DFT results

1. Pd (001) on top of BeO (10−10): r²SCAN+rVV10 (remark: this method failed a lab check: a work of adhesion's change between two substrates) ideal work of separation 0.95 J m⁻², W_adh (upper limit 2 × metal surface energy) 0.95 J m⁻², contact angle 123 °